Calculated properties

InGa$_{3}$Al$_{3}$P$_{7}$ (No. 160), neutral vacant Ga site (Va$_{\mathrm{Ga}}$) (site 2 of 3), 42 atoms/cell
functional: TASK
remark: doubtful
total spin moment m$_{s}$ of the cell: 1 μ_B

K$_{2}$NaInSb$_{2}$ (No. 64), Pb dopant on an In site (Pb$_{\mathrm{In}}$), 1 out of 4
functional: TASK
remark: doubtful
total spin moment m$_{s}$ of the cell: 1 μ_B

ScGa$_{2}$AlN$_{4}$ (No. 38), neutral vacant Al site (Va$_{\mathrm{Al}}$), 32 atoms/cell
functional: GGA-PBEsol
total spin moment m$_{s}$ of the cell: 3 μ_B
maximum local spin moment: 0.517 μ_B

dizinc titanate (Zn$_{2}$TiO$_{4}$) (No. 95), P dopant on an O site (P$_{\mathrm{O}}$) (next to 1 Ti and 3 Zn), 1 out of 16
functional: r²SCAN
total spin moment m$_{s}$ of the cell: 1 μ_B
maximum local spin moment: 0.379 μ_B

Zn3V2O8 (Cmce), As substituting for O (4-fold site), 1 in 16
functional: r²SCAN
total spin moment m$_{s}$ of the cell: 1 μ_B
maximum local spin moment: 0.353 μ_B

barium divanadate (Ba$_{2}$V$_{2}$O$_{7}$) (No. 12), Y dopant on a Ba site (Y$_{\mathrm{Ba}}$), Y doping level: 16.7%
functional: r²SCAN
total spin moment m$_{s}$ of the cell: 1 μ_B
maximum local spin moment: 0.188 μ_B

Bi$_{2}$Si$_{3}$O$_{9}$ (No. 176), Ru dopant on a Bi site (Ru$_{\mathrm{Bi}}$), 1 out of 4
functional: r²SCAN
total spin moment m$_{s}$ of the cell: 1 μ_B
maximum local spin moment: 0.663 μ_B

CoP$_{2}$O$_{7}$ (No. 5), neutral antisite Co on the P sublattice (Co$_{\mathrm{P}}$), 30 atoms/cell
functional: r²SCAN
total spin moment m$_{s}$ of the cell: 9 μ_B
maximum local spin moment: 2.460 μ_B

hexagonal La2O3 (P-3m1), Si substituting for O (6-fold site), 1 in 18
functional: r²SCAN
total spin moment m$_{s}$ of the cell: 2 μ_B
maximum local spin moment: 0.477 μ_B

NiAs-type BaO (P63/mmc), Rb substituting for Ba, 1 in 18
functional: vdW-DF-cx
total spin moment m$_{s}$ of the cell: 0.924 μ_B
maximum local spin moment: 0.052 μ_B

Rb$_{2}$Ag$_{2}$GeS$_{4}$ (No. 15), P dopant on a S site (P$_{\mathrm{S}}$) (site 2 of 2), 1 out of 16
functional: r²SCAN
total spin moment m$_{s}$ of the cell: 1 μ_B
maximum local spin moment: 0.324 μ_B

α-tellurium(IV) oxide, Mo dopant on a Te site (Mo$_{\mathrm{Te}}$), Mo doping level: 12.5%
functional: mBJ
total spin moment m$_{s}$ of the cell: 2 μ_B
maximum local spin moment: 1.692 μ_B